DFT results

Within PET-MAD-S 1.6 (machine-learned potential), Cs₂PbCl₂At₂ (No. 139) is found to have a Voigt–Reuss–Hill shear modulus of 8.82 GPa, an aggregate Young's modulus Y (VRH) of 21.80 GPa, an elastic modulus C11 of 31.63 GPa, an elastic modulus C12 of 8.20 GPa, an elastic modulus C13 of 3.87 GPa and an elastic modulus C33 of 29.06 GPa.

Within WC, MnGaGe (No. 129) (biaxially strained by +3.6% in the (001) plane) is found to have a magnetic moment of 0.52 μB per atom. In experiments on unstrained MnGaGe (Cu2Sb type, P4/nmm), the saturation moment per atom is 0.553 μB.

Ni₁₃CoIr₂ (No. 123) was studied in DFT (PBEsol) (remark: without LO-TO splitting), where its highest Γ-point phonon frequency equals 305 cm-1.

SrLi6F8 (R-3) was studied in DFT-LDA, where its conduction-band effective mass equals 0.68 m_e.

Mn₂Fe₃Co₅ (No. 123) was studied in DFT (PBEsol), where its magnetic moment equals 0.80 μB per atom.

Within optB88-vdW, ZrTi₂C₃ (No. 71) ([100]–[001] shear strain: +3.6%) is found to have a N(E) within ~0.2 eV of E_F of 0.152 states/eV per atom.

rhombohedral BiAlO₃ (No. 161) (uniaxially strained by -2.4% along [112̄0]) was studied in r2SCAN meta-GGA (remark: doubtful), where its directionally averaged hole effective mass (harmonic mean) equals 1.627 m_e.

Within DFT-LDA, Zr6CBi (R-3) (on the lattice of Zr6CSb) is found to have a calculated band gap of 0.00 eV.

ordered NaIn₀.₅Ga₀.₅Se₂ (No. 82) was studied in OFR2, where its conduction-band effective mass equals 0.23 m_e.

Within rVV10, CH4N2O (P21212) (at 0.5 GPa) is found to have a directionally averaged hole effective mass (harmonic mean) of 3.629 m_e.

ScCrO₄ (No. 141) (ferromagnetic) was studied in HSE06 hybrid DFT, where its magnetic moment equals 0.17 μB per atom.

Within DFT-LDA, CoPtNi₆ (No. 187) is found to have a N(E) within ~0.2 eV of E_F of 1.637 states/eV per atom, a spin polarisation near the Fermi level of -75.00 % and a largest local magnetic moment (spin contribution) of 1.753 μ_B.

Within DFT (PBEsol), AgIn (No. 221) is found to have an atomic volume of 20.0 Å3/atom.

Within r2SCAN meta-GGA, NbCo₂Si (No. 225) (remark: doubtful: two programs disagree under PBEsol) is found to have a real part of the complex refractive index at 589 nm of 5.122.

Within HSE06 hybrid DFT, CdLaAu₂Zn₂ (No. 164) (uniaxially strained by +0.75% along [112̄0]) is found to have a N(E) within ~0.2 eV of E_F of 0.438 states/eV per atom, an elastic strain energy of 0.363 meV per atom and an axial stress under uniaxial loading (tensile positive) of 0.698 GPa.

Within PET-MAD-S 1.6 (machine-learned potential), Cu₂CoS₃ (No. 59) (uniaxially strained by -0.5% along [001]) is found to have an atomic volume of 17.2 Å3/atom.